formula, symmetry, theory, remark, formation energy from the elements [eV per atom], lab value
Cd2In2O5, R3m, vdW-DF2, doubtful: it includes the strain energy of another functional's geometry, -1.43, -
La2In, Pnma, SevenNet-0 (machine-learned potential), -, -0.40, -
Ta4Nb3N7, P-6m2, DFT-r2SCAN, -, -1.34, -
Pb3SnSSe3, Cm, DFT-r2SCAN, -, -0.61, -
LaPPd2Sb, No. 129, DFT-PBEsol, -, -1.01, -
Ag4Cl6LiNa, No. 65, DFT-PBEsol, -, -0.89, -
Au3Mg2Y3Zn, No. 38, DFT-PBEsol, -, -0.71, -
ScSe5, No. 63, HSE06+D3(BJ), doubtful: it includes the strain energy of another functional's geometry, -0.67, -
HfZrS2Se2, Cm, vdW-DF3-opt2, doubtful: it includes the strain energy of another functional's geometry, -1.55, -
AlGa3Li2Sc4, No. 38, WC, doubtful: it includes the strain energy of another functional's geometry, -0.41, -
SrNi2Ga2, I4/mmm, N12, doubtful: it includes the strain energy of another functional's geometry, -0.38, -
Al5As3Se3, Pmm2, PET-OMat-S (machine-learned potential), -, -0.64, -
ordered In0.4Ga0.6P, No. 119, r2SCAN+SOC, doubtful: it includes the strain energy of another functional's geometry, -0.44, -
KS4Sn2, No. 8, DFT-HSE06, -, -0.69, -
FeGa6Ni, No. 31, SCAN+rVV10, doubtful: it includes the strain energy of another functional's geometry, -0.20, -
post-perovskite MgGeO3, Cmcm, DFT-PBEsol, -, -2.10, MgGeO3 (phase not stated): formation enthalpy -1208.3 kJ/mol (298 K)